Computed values

We ran r²SCAN+rVV10 on PuLi₂Cs₂S₄ (C2/m, no. 12) and found that its quadrupole coupling size (Li) is 0.056 MHz and its highest NQR line (Li) is 0.031 MHz.
We ran r2SCAN meta-GGA on Rh₄CoV₄ (I4/mmm, no. 139) and found that its quadrupole coupling size (Co) is 37.1 MHz, its highest NQR line (Co) is 7.94 MHz, its field gradient Vzz (Rh) is -3.07 ×10²¹ V/m² and its field gradient's asymmetry (Rh) is 0.39.
When PdBaSi₂ (Cmcm, no. 63) is calculated with r2SCAN meta-GGA, the quadrupole coupling size (Pd) is 61.8 MHz and the highest NQR line (Pd) is 17.1 MHz.
When Zn₂MgS₃ (Imm2, no. 44) is calculated with r2SCAN meta-GGA, the quadrupole coupling size (Zn) is 0.998 MHz and the highest NQR line (Zn) is 0.272 MHz.
We ran r2SCAN meta-GGA on MnCrAs (P4/nmm, no. 129) and found that its quadrupole coupling size (Mn) is 28.0 MHz, its highest NQR line (Mn) is 8.23 MHz, its field gradient Vzz (As) is -3.40 ×10²¹ V/m², its field gradient's asymmetry (As) is 0.77, its quadrupole coupling size (As) is 25.5 MHz and its highest NQR line (As) is 14.0 MHz.
We ran r2SCAN meta-GGA on ZrEuAs₂ (R3̄m, no. 166) and found that its quadrupole coupling size (Zr) is 8.49 MHz, its highest NQR line (Zr) is 2.55 MHz, its field gradient Vzz (As) is -1.29 ×10²¹ V/m², its field gradient's asymmetry (As) is 0.00, its quadrupole coupling size (As) is 9.68 MHz and its highest NQR line (As) is 4.84 MHz.
We ran r2SCAN meta-GGA on AlBiSr₃O₆ (P2₁/c, no. 14) and found that its quadrupole coupling size (Al) is 10.7 MHz and its highest NQR line (Al) is 3.18 MHz.
We ran r2SCAN meta-GGA on Co₂VNb (P4/mmm, no. 123) and found that its quadrupole coupling size (V) is 0.213 MHz, its highest NQR line (V) is 0.046 MHz, its field gradient Vzz (Co) is -0.15 ×10²¹ V/m², its field gradient's asymmetry (Co) is 0.00, its quadrupole coupling size (Co) is 1.53 MHz and its highest NQR line (Co) is 0.329 MHz.
When Ba2AuZn6Al (C2/m) is calculated with r2SCAN meta-GGA, the quadrupole coupling size (Al) is 2.59 MHz and the highest NQR line (Al) is 0.776 MHz.
When Ga₂InAu₂ (P6₃/mmc, no. 194) is calculated with r2SCAN meta-GGA, the quadrupole coupling size (Ga) is 11.0 MHz and the highest NQR line (Ga) is 5.48 MHz.
We ran r2SCAN meta-GGA on CdAcSbO (P4/nmm, no. 129) and found that its quadrupole coupling size (Sb) is 103 MHz, its highest NQR line (Sb) is 31.0 MHz, its field gradient Vzz (O) is -0.21 ×10²¹ V/m², its field gradient's asymmetry (O) is 0.00, its quadrupole coupling size (O) is 0.129 MHz and its highest NQR line (O) is 0.039 MHz.
We ran r2SCAN meta-GGA on ZnTi₂ScN (P4/mmm, no. 123) and found that its quadrupole coupling size (Ti) is 57.7 MHz, its highest NQR line (Ti) is 12.3 MHz, its field gradient Vzz (Zn) is 0.22 ×10²¹ V/m², its field gradient's asymmetry (Zn) is 0.00, its quadrupole coupling size (Zn) is 0.648 MHz and its highest NQR line (Zn) is 0.194 MHz.
We ran r²SCAN+rVV10 on NbKCsSe₂S (C2/m, no. 12) and found that its quadrupole coupling size (K) is 0.914 MHz, its highest NQR line (K) is 0.465 MHz, its field gradient Vzz (Nb) is -9.59 ×10²¹ V/m², its field gradient's asymmetry (Nb) is 0.87, its quadrupole coupling size (Nb) is 74.2 MHz and its highest NQR line (Nb) is 11.6 MHz.
When Ta₆LuKCl₁₈ (R3, no. 146) is calculated with r2SCAN meta-GGA, the quadrupole coupling size (Lu) is 114 MHz and the highest NQR line (Lu) is 24.4 MHz.
We ran r²SCAN+rVV10 on Cs3ScAs2 (Ibam) and found that its quadrupole coupling size (As) is 35.2 MHz and its highest NQR line (As) is 17.8 MHz.
We ran r²SCAN+U on MnBaO₂Cl (Cmcm, no. 63) and found that its quadrupole coupling size (Mn) is 87.3 MHz, its highest NQR line (Mn) is 26.1 MHz, its field gradient Vzz (O) is -3.14 ×10²¹ V/m², its field gradient's asymmetry (O) is 0.44, its quadrupole coupling size (O) is 1.95 MHz and its highest NQR line (O) is 0.564 MHz.